First-principles data

| compound | symmetry | system | method | remark | result |
|---|---|---|---|---|---|
| (10-10)-oriented 180° domain wall in ZnO with the wurtzite structure | - | IDB* boundary on {10-10}, -3% equibiaxial strain ⊥ c | r2SCAN meta-GGA | not checked against measurements | domain wall energy density 202.3 mJ/m²; ΔE‡ for a one-step displacement of the whole domain wall, per wall area 349.0 mJ/m²; polarization jump across the domain wall 196.0 μC/cm² |
| wurtzite AlN with Ca on 16.7% of the cation sites and Si on 16.7% of the cation sites | - | stress-free, one quasi-random Al32Ca8Si8N48 cell, lowest unconstrained path found for polarization reversal in 48 formula units | r2SCAN+rVV10 | - | saddle-point volume per cation site 22.55 Å³; c/a ratio in the transition-state geometry 1.609; theoretical VBM–CBM gap (at the transition state) 2.81 eV |
| amorphous InGaZnO4 | - | Ga atom (bonded to 4 O; 3.25 Å from the defect) at an O vacancy holding one H (charge -1; as H on metal; the missing O was bonded to 1 In and 3 Zn; nearest metals Zn at 1.7 Å, Zn at 1.9 Å, Zn at 2.6 Å, In at 3.1 Å and Ga at 3.3 Å) | r2SCAN meta-GGA | not checked against measurements; a learned potential made the glass; metals trap two of the electrons, and in HSE06 such forms are almost never as stable as charge +1; without the cell's charged background, about 0.2 eV higher per unit of positive charge; with the core hole its sign may differ | initial-state Ga 1s core-level binding energy shift relative to the Ga average in the defect-free film 0.00 eV; Ga 1s BE shift (initial state only, same atom, defective minus pristine) 0.36 eV |
| Ga-substituted perovskite SrTiO<sub>3</sub> (1 Ga_Ti + 1 H_i per 4 f.u.) | - | most stable of the arrangements considered, mechanically free, symmetry Pm, pseudocubic a, b, c from shortest to longest | PBEsol on r2SCAN+rVV10 geometries | not checked against measurements | mean Sr Born charge Z* parallel to a 2.53 e; average Z*<sub>bb</sub>(Sr) 2.54 e; mean strontium Born dynamical charge along c 2.58 e; mean Ti Born charge Z* parallel to a 6.58 e; average Z*<sub>bb</sub>(Ti) 6.47 e; mean titanium Born dynamical charge along c 5.89 e |
| reaction in water from reactants H<sub>3</sub>PO<sub>4</sub> and B(OH)<sub>2</sub>(NHSiH<sub>3</sub>) to products SiH<sub>3</sub>(NH<sub>2</sub>) and P(O)(OH)<sub>2</sub>(OB(OH)<sub>2</sub>) | - | 1 mol dm⁻³ in pure water, undissociated forms, no explicit solvent | LC-ωPBE-D3(BJ)/SMD//B3LYP-D4 | checked against only a few measurements | reaction Gibbs energy Δ<sub>r</sub>G at 25 °C -6.3 kJ mol⁻¹ |
| solution-phase binding step F⁻ + [BiF<sub>4</sub>(H<sub>2</sub>O)]⁻ ⇄ [BiF<sub>5</sub>]²⁻ + H<sub>2</sub>O (solvent: water) | - | - | ωB97M-V/C-PCM//B3LYP-D4 with no outer waters | the same calculation in ωB97M-V/SMD missed its lab check | log10 of the association constant at 25 °C 9.7 |
| gaseous POF | - | name: fluorooxophosphorus | ωB97M-V//ωB97X-D3(BJ) | - | weight of O-centered 2p orbitals in the vertical-ionization hole orbital 53 %; weight of P-centered 3s orbitals in the vertical-ionization hole orbital 22 %; weight of P-centered 3p orbitals in the vertical-ionization hole orbital 11 %; weight of F-centered 2p orbitals in the vertical-ionization hole orbital 10 %; hole-orbital weight outside the occupied free-atom shells (vertical ionization) 5 %; root-mean-square radius of the orbital emptied on vertical ionisation 1.4 angstrom |
| fcc-Cu(111)/C/fcc-Cu(111) with an interfacial C areal density of 12 nm⁻² | - | from the lower lead upward, close-packed rows aligned, the leads mutually twinned | r2SCAN + Landauer transport | this method missed its lab check on sharp joins of pure metals; an idealized interface; a lower structure may exist | Sharvin-corrected specific resistance 0.828 fΩ m²; average electron reflection coefficient 48.0 %; ballistic Landauer conductance per unit area 0.5800 ×10¹⁵ S/m² |
| monoclinic B<sub>4</sub>C | Cm, monoclinic | Si at the C position (SiC), substitutional site 2a, coordination number 6 with B ligands, mean bond length at the site 1.74 Å | HSE06 hybrid DFT | - | only stable charge state 0.00 e |
| Bi segregated at the Σ7 (321)[-111] symmetric tilt grain boundary in fcc Au | - | on an Au site at a distance of 2.0 Å from the grain boundary plane, 1 solute atom per 0.95 nm² of boundary | r2SCAN meta-GGA | this method missed its lab check | E<sub>seg</sub> relative to a substitutional site in bulk Au (negative if bound) -0.46 eV |
| the gas-phase silylation CoCp(CO)2 + SiH4 → Co(SiH3)(CO)2 + CpH | - | - | PBE0-D3(BJ)//ωB97X-D3(BJ) | not checked against measurements; a ground state's spin is unsure | H(products) − H(reactants) at 298 K 175.0 kJ mol⁻¹ |
| gaseous Ni(O)H | - | name: hydridooxonickel | B2GP-PLYP-D3(BJ)//ωB97X-D3(BJ) | not checked against measurements; a ground state's spin is unsure | vertical ionization potential 10.99 eV; adiabatic ionization energy (rearranged cation) 6.31 eV; vertical first electron affinity 2.69 eV; AEA 2.87 eV |